- near-interface O vacancy in Si₄O₅N₂/Si(001), 4.7 Å into the amorphous Si4O5N2 from interface 1, total charge 0, reaction: among the atoms of Si-Si + H2O, a step that breaks O-H and forms Si-H: HSE06 (remark: one path at one site in one model; may include a change elsewhere in the stack; not checked against measurements) energy of the final state relative to the initial state -3.32 eV